Calculated properties

1. H₂S/m-HfO₂(1̄11) (clean surface), coverage 0.76 per nm², reacted: split into SH (on Hf) and H (on O), 1 S-H bond opened: HSE06-D3//r²SCAN+rVV10 (remark: not checked against measurements; other products may be lower) adsorption energy with surface reaction, referenced to the gas-phase molecule (exothermic negative) -1.70 eV
2. C_S in free-standing monolayer 1T-HfS₂: hybrid DFT (HSE06) (remark: the same atoms are lower as another defect; one charge is never the lowest in HSE06 (negative U); such values missed their lab check) acceptor ionization energy (0/-) 1.37 eV, acceptor level (0/-) below E_c 0.81 eV, vacuum-referenced (0/-1) charge transition level -5.68 eV
3. bilayer of α-In2Se3-type Ga2Se3 (fourfold side down) in AbBcA AcCbA stacking, atomic planes listed from the bottom, A/B/C for anions and a/b/c for cations: optB86b-vdW (remark: not checked against measurements; rough, as the gap is nearly or fully closed; sensitive to the choice of valence shells) energy relative to AbBcA BaAcB stacking 80.70 meV per unit cell, vertical distance between the nearest atomic planes of adjacent layers 3.845 Å
4. dipolar dissociation (DD) channel e⁻ + Ni(O)H → H⁻ + [NiO]⁺ + e⁻ (gas phase): ωB97M-V//ωB97X-D3(BJ) (remark: not checked against measurements; a ground state's spin is unsure) reaction threshold energy from thermochemistry at 0 K 10.49 eV
5. the reaction SiCH3* + H* → CH4* + Si* on Si-terminated TiSi(210) (axes b < c < a): RPBE//rev-vdW-DF2 (remark: a lower path, on which other bonds change too, may exist) activation energy E_a (reference: reactants adsorbed separately) 1.81 eV
6. Al(CH₃)₃Cl(ads) → Al(CH₃)₃(ads) + Cl(ads) on Al₃Sc(111) with mixed Al/Sc termination: RPBE//rev-vdW-DF2 (remark: this method puts whole depositions too far uphill; an adsorbate has partly split) ΔE of reaction with adsorbates at infinite separation -0.27 eV
7. added Ru atom in a-Si₂N₂O, charge state q = +3, electron chemical potential at midgap, average over the cells' most stable sites: DD-PBE0 on r²SCAN geometries (remark: not checked against measurements; a learned potential made the glass; the guest binds to a flaw of the glass in some cells) E_sol vs. isolated Ru atom 2.00 eV
8. single Sc atom on a freestanding h-BN sheet, one layer thick, with one N atom removed, adsorbed state reached from the upper face, periodic substrate layer of 71 atoms: HSE06+rVV10 on r²SCAN+rVV10 geometries E_HOMO vs. vacuum level on the side with the atom -3.72 eV, bottom empty electronic level, measured from the vacuum level on the side where the atom sits -2.31 eV
9. intermediate complex in the ligand exchange CuCl + BH₃ → CuH + BH₂Cl in the gas phase, 2S+1 = 1, both reactant-side and product-side bonds present: ωB97X-D3(BJ) Cu–Cl separation for the bond that undergoes scission in the reaction 2.22 Å, Cu-Cl MBO (bond broken on reaction) 0.55, B–H separation for the bond that undergoes scission in the reaction 1.32 Å, B-H MBO (bond broken on reaction) 0.61, Cu–H distance (bond formed in the reaction) 1.67 Å, Mayer bond order of the new Cu–H bond made by the reaction 0.38
10. Cl-covered Ge(111), reaction H2(g) + Cl* → H* + HCl(g) (exchange with a surface group; the two bonds swap partners) at a surface Ge atom, 1.25 nm² cell: transition-state theory on HSE06-D3(BJ)//r²SCAN+rVV10 (remark: not checked against measurements) log10 of the reaction rate per free site in s⁻¹ from the gas at 1 Torr and 300 °C -14.0, log10 of the reaction rate per free site in s⁻¹ from the gas at 1 Torr and 400 °C -11.3, log10 of the reaction rate per free site in s⁻¹ from the gas at 1 Torr and 500 °C -9.3
11. IrSn₂ intermetallic (Fm3̄m), at the r2SCAN equilibrium geometry: PBEsol + Boltzmann transport with a constant relaxation time (remark: the same calculation in r2SCAN missed its lab check on Hall coefficients for a constant mean free path) ordinary R_H at 295 K (low-field limit, negative if electron-like) 3.64 ×10⁻¹⁰ m³/C
12. tetragonal SnO₂ (P42/mnm) with 6.25% of the Sn atoms replaced by Zr (1.7×10²¹ cm⁻³), neutral dopants in a periodic supercell, undoped r2SCAN lattice parameters, without SOC: HSE06 on r²SCAN geometries (remark: not checked against measurements) center of gravity of the zirconium d level in the conduction band referenced to the valence band maximum 5.70 eV, lower edge of the resonant Zr d level in the CB with respect to the VBM 5.67 eV, energy above the valence band edge of the top of the Zr d level in the conduction band 5.75 eV, occupancy of the Zr d level in the conduction band 0.0 %, Zr-projected weight of the Zr d resonance in the conduction band 53 %